Calculated properties

A surface Cu atom (bonded to 9 Cu, and to Cl of the adsorbate; level with the adsorbate-free surface's top heavy atom; one of 3 alike) beside the adsorbed product of the step SiH2Cl2 → SiH2Cl* + Cl* on pristine copper (111) substrate (coverage 1.14 per nm²) was studied in r2SCAN+rVV10 (remark: the product may have lower forms), where its min. Cu-Cu bond distance equals 2.48 Å, its largest bond length d(Cu–Cu) equals 2.61 Å and its substrate–adsorbate bond distance d(Cu–Cl) equals 2.37 Å.